Simulation summary

When a substitutional potassium impurity at the strontium site (KSr) (site 2 of 2) in Sr3Fe2CoO9 [#164] (1/9 substitution) is calculated with SOGGA (remark: doubtful: it includes the strain energy of another functional's geometry), the substitution energy is 4.69 eV.
When a neutral vacant palladium site (VPd) (14-fold site) in Sc2Pd3Sn2 [#160] (28-site supercell, all Δμ = 0 relative to the elemental phases) is calculated with PET-OMat-S (machine-learned potential), the formation energy is 1.06 eV.
We ran PBEsol+SOC on a (1 1 0)-oriented surface of ordered CoGa0.75Al0.25 [#123] (4.0 Å thin film) and found that its surface energy is 2.03 J/m2.
When Ba5V5O14 [P-3m1] is calculated with DFT-HSE06 (remark: doubtful), the largest spin moment on one atom is 2.241 μB.
When a (0 1 0)-oriented surface of La2AlSi [#26] (6.1 Å thin film) is calculated with DFT-r2SCAN, the mean distance to the nearest neighbour is 2.821 Å, the distance between the film's outermost nuclei is 4.359 Å and the shortest distance between two atoms is 2.585 Å.
We ran DFT-HSE06 on a neutral aluminum-on-molybdenum antisite (AlMo) in TiMoAl6 [#123] (32-site supercell, all Δμ = 0 relative to the elemental phases) (remark: doubtful: it includes the strain energy of another functional's geometry) and found that its formation energy is 2.36 eV.
We ran HSE06+D3(BJ) on a 2D sheet of GeAs2 [#55] (2 monolayers) and found that its electron affinity is 3.85 eV.
When Ag2SnTiS4 [Pmn21] is calculated with DFT-PBEsol (remark: doubtful), the hole mass (harmonic mean over directions) is 0.963 m_e.
When a (1 0 0)-oriented surface of LaRu2SiAs [#107] (6.3 Å thin film) is calculated with DFT-r2SCAN, the density of states within about 0.2 eV of the Fermi level is 0.742 states/eV per atom.
When a substitutional bromine impurity at the oxygen site (BrO) (site 1 of 3) in SiO2 [#15] (4.17% Br-doped) is calculated with DFT-r2SCAN, the net spin moment of the cell is 1 μB and the largest spin moment on one atom is 0.136 μB.
We ran DFT-r2SCAN on a (10-11)-oriented surface of Pt3Ag2 [#164] (9.4 Å thin film) and found that its density of states within about 0.2 eV of the Fermi level is 0.775 states/eV per atom.
When Cs4RuO4 [#12] is calculated with MACE-MPA-0 (machine-learned potential), the formation energy is -1.29 eV/atom.
We ran DFT-HSE06 on a (1 0 0)-oriented surface of MgSeO3 [#62] (8.8 Å thin film) and found that its theoretical smallest direct gap is 4.831 eV.
When a neutral Zn vacancy (site 2 of 2) in Mg3CdZn2S6 [R3m] (48-atom cell) is calculated with DFT-HSE06, the theoretical widest gap near the Fermi level is 2.085 eV, the theoretical gap between filled and empty levels is 0.449 eV, the net spin moment of the cell is 2 μB and the largest spin moment on one atom is 0.389 μB.
We ran DFT-PBEsol on a substitutional lead impurity at the ruthenium site (PbRu) in Ba3ZrRu2O9 [#194] (1/4 substitution) and found that its density of states within about 0.4 eV of the Fermi level is 0.439 states/eV per atom.
When a substitutional manganese impurity at the tantalum site (Mn_Ta) in TaV5Rh2 [#115] (1/4 substitution) is calculated with SOGGA11, the density of states within about 0.4 eV of the Fermi level is 1.019 states/eV per atom, the spin polarisation near the Fermi level is 0.43 %, the net spin moment of the cell is 0.831 μB and the largest spin moment on one atom is 0.943 μB.